Calculated properties

Task: estimate the the RPA on a reaction (on r2SCAN's orbitals) result for FeNi7 (Fm-3m).
Answer: energy released on reaction with solid S (RPA) 0.84 eV per S atom

Task: estimate the the RPA on a reaction (on r2SCAN's orbitals) result for C15 HfMo2.
Answer: energy released on reaction with solid S (RPA) 2.88 eV per S atom